Calculated properties

crystal; symmetry; case; theory; remark; barrier for holes from silicon by DD-RSH-CAM [eV]
tetragonal BeSr₂Si₂O₇(201) surface; P4̄2₁m, no. 113; against: Si; band alignment in DD-RSH-CAM (as a correction to r²SCAN); about 1.1 eV less on a face of like energy; 4.10